Computed values

When tetragonal (P42/nmc) ZrO2 (clamped to the polar phase's (111) plane at -1% biaxial strain, in its own lowest orientation) is calculated with r²SCAN (remark: the same calculation in r2SCAN+rVV10 missed its lab check), the one third of the trace of the static dielectric tensor at fixed strain is 59.7, the out-of-plane static permittivity at fixed strain, fourfold axis about 55° from the film normal is 80.4, the minimum principal value of the static relative permittivity tensor at fixed strain is 18.0, the second-largest principal static permittivity at constant strain is 53.0 and the largest eigenvalue of the static dielectric tensor at fixed strain is 108.3. We ran PBEsol on rutile-phase TiO₂ containing 2 Al in place of Ti and 1 vacant O site per 16 formula units (single-domain (101) thin film coherent with MoO₂, at 0 K and constant strain, energetically preferred among sampled configurations, P1 structure, axes of the rutile parent cell) (remark: the same calculation in r2SCAN+rVV10 missed its lab check; the rutile cell can't hold a distortion that may lower it; for one orientation of the dopants; the cell is polar, so this may be a frozen ferroelectric's response; undoped rutile TiO2 comes out much too soft) and found that its orientationally averaged static dielectric constant is 141, its total (electronic + ionic) out-of-plane dielectric constant is 116, its static κ along the a axis is 136, its zero-frequency dielectric constant for E ∥ b is 156 and its zero-frequency relative permittivity for E ∥ c is 131. When TiO₂ (anatase, 8 f.u. cell, 1 Si in place of Ti) ((001) film at -2% biaxial strain, space group P2, the ideal anatase cell's axes a ≤ b, single domain at 0 K and fixed strain) is calculated with LDA (remark: the same calculation in r2SCAN+rVV10 missed its lab check), the orientationally averaged static dielectric constant is 27.1, the total (electronic + ionic) out-of-plane dielectric constant is 23.7, the static κ along the a axis is 28.8, the zero-frequency dielectric constant for E ∥ b is 28.8 and the zero-frequency relative permittivity for E ∥ c is 23.7. We ran r²SCAN+rVV10 with PBEsol's Born charges and ε∞ on perovskite SrTiO3 with 1 Zr for Ti in 4 formula units ((001) film clamped to the lattice of SrMoO3, space group P1, pseudocubic axes a ≤ b, single domain at 0 K and fixed strain) (remark: this method missed its lab check; for one orientation of the dopants; the cell is polar, so this may be a frozen ferroelectric's response; omits the quantum motion that keeps real SrTiO3 non-polar) and found that its orientationally averaged static dielectric constant is 71.1, its total (electronic + ionic) out-of-plane dielectric constant is 49.2, its static κ along the a axis is 79.7, its zero-frequency dielectric constant for E ∥ b is 84.4 and its zero-frequency relative permittivity for E ∥ c is 49.2. We ran LDA on polar orthorhombic (Pca21) ZrO2 with Ba on 3.12% of the cation sites and compensating vacancies on 1.56% of the O sites ((001) film at +2% biaxial strain, one quasi-random Zr31BaO63 cell) (remark: not checked against measurements) and found that its one third of the trace of the static dielectric tensor at fixed strain is 27.2, its out-of-plane static dielectric constant at fixed strain is 28.4, its average high-frequency dielectric constant ε∞ is 5.46, its long-axis (a) static dielectric constant, strain-clamped is 23.4, its low-frequency dielectric constant along [010], clamped cell is 29.8 and its static dielectric constant along the polar c axis at fixed strain is 28.4. We ran PBEsol on Zr-substituted perovskite CaTiO₃ (7 Zr on Ti sites per 8 formula units) (one special quasirandom structure, stress-free geometry, space group P-1, pseudocubic a ≤ b ≤ c, mechanically clamped single domain at 0 K) (remark: the same calculation in r2SCAN+rVV10 missed its lab check; a very soft mode makes the permittivity uncertain along one axis; r2SCAN+rVV10 overestimates undoped CaTiO3's permittivity) and found that its orientationally averaged static dielectric constant is 71.9, its static κ along the a axis is 107, its zero-frequency dielectric constant for E ∥ b is 53.8 and its zero-frequency relative permittivity for E ∥ c is 54.5. We ran LDA on P42/nmc tetragonal Hf₀.₅Zr₀.₅O₂, Al on 6.25% of cation sites, compensating O vacancies on 1.56% of O sites (εxx = εyy = +1% referred to the polar phase's (001) plane, this phase's own lowest-energy orientation, one SQS realization, Hf₁₅Zr₁₅Al₂O₆₃) (remark: the same calculation in r2SCAN+rVV10 missed its lab check; the tetragonal cell is distorted, and is tetragonal only on average) and found that its one third of the trace of the static dielectric tensor at fixed strain is 26.3, its static relative permittivity perpendicular to the film plane, strain held fixed, 4-fold axis lying in the plane is 30.4, its minimum principal value of the static relative permittivity tensor at fixed strain is 18.9, its second-largest principal static permittivity at constant strain is 28.6 and its largest eigenvalue of the static dielectric tensor at fixed strain is 31.4. We ran LDA on vacancy-compensated Mg-doped Pca2₁ HfO₂, Mg on 3.12% of cation sites and vacancies on 1.56% of O sites ((111) layer biaxially strained by -1%, one Hf₃₁MgO₆₃ quasirandom cell, no configurational averaging) (remark: not checked against measurements) and found that its one third of the trace of the static dielectric tensor at fixed strain is 20.4, its out-of-plane static dielectric constant at fixed strain is 21.3, its average high-frequency dielectric constant ε∞ is 5.08, its long-axis (a) static dielectric constant, strain-clamped is 18.3, its low-frequency dielectric constant along [010], clamped cell is 22.0 and its static dielectric constant along the polar c axis at fixed strain is 20.9. When vacancy-compensated Y-doped Hf₀.₅Zr₀.₅O₂ (monoclinic, P21/c) with 6.25% Y on cation sites and 1.56% vacancies on O sites (εxx = εyy = +2% referred to the polar phase's (111) plane, this phase's own lowest-energy orientation, one SQS realization, Hf₁₅Zr₁₅Y₂O₆₃) is calculated with PBEsol (remark: not checked against measurements), the one third of the trace of the static dielectric tensor at fixed strain is 20.1, the static ε^S33 in the film frame, long axis at ~55° and twofold axis at ~55° to the film normal, normal within the obtuse monoclinic angle is 20.6, the average high-frequency dielectric constant ε∞ is 5.19, the minimum principal value of the static relative permittivity tensor at fixed strain is 17.1, the second-largest principal static permittivity at constant strain is 21.4 and the largest eigenvalue of the static dielectric tensor at fixed strain is 21.9. We ran r²SCAN on La-doped t-ZrO₂ (P42/nmc, 12.5% cation substitution, 3.12% of O sites vacant for charge compensation, dopants filling successive cation planes normal to the polar-phase c axis) (variable-cell relaxation to zero stress, Zr₂₈La₄O₆₂ supercell) (remark: the same calculation in r2SCAN+rVV10 missed its lab check; the tetragonal cell is distorted, and is tetragonal only on average) and found that its one third of the trace of the static dielectric tensor at fixed strain is 39.6, its minimum principal value of the static relative permittivity tensor at fixed strain is 33.0, its second-largest principal static permittivity at constant strain is 42.4 and its largest eigenvalue of the static dielectric tensor at fixed strain is 43.3. When vacancy-compensated Ca-doped HfO₂ (monoclinic, P21/c) with 3.12% Ca on cation sites and 1.56% vacancies on O sites (εxx = εyy = +1% referred to the polar phase's (001) plane, this phase's own lowest-energy orientation, one SQS realization, Hf₃₁CaO₆₃) is calculated with r²SCAN+rVV10 (remark: not checked against measurements), the one third of the trace of the static dielectric tensor at fixed strain is 17.7, the ε⊥ at constant strain (long axis ∥ film normal, twofold axis in the film plane) is 14.9, the average high-frequency dielectric constant ε∞ is 4.54, the minimum principal value of the static relative permittivity tensor at fixed strain is 14.6, the second-largest principal static permittivity at constant strain is 19.1 and the largest eigenvalue of the static dielectric tensor at fixed strain is 19.4. We ran PBEsol on ZrO₂ in the monoclinic P21/c phase with cation-site fractions of 12.5% Y and 6.25% Ge and a compensating O-site vacancy fraction of 3.12% (zero stress, one Zr₂₆Y₄Ge₂O₆₂ special quasirandom structure (SQS)) and found that its one third of the trace of the static dielectric tensor at fixed strain is 19.5, its minimum principal value of the static relative permittivity tensor at fixed strain is 17.1, its second-largest principal static permittivity at constant strain is 19.9 and its largest eigenvalue of the static dielectric tensor at fixed strain is 21.4.